First-principles data

- Rb4HIBr2 [P2/m]: optB88-vdW computed direct band gap 3.538 eV
- Tl2PtIBr5 [I4mm]: hybrid DFT (HSE06) computed direct band gap 1.665 eV
- Li2TiN2 (lithium titanium nitride) [P-3m1]: TASK computed direct band gap 2.090 eV
- Ca3Al2As4 (calcium aluminum arsenide) [C2/c], +2.4% biaxial strain in the (010) plane, other dimensions held: DFT (PBEsol) computed direct band gap 1.097 eV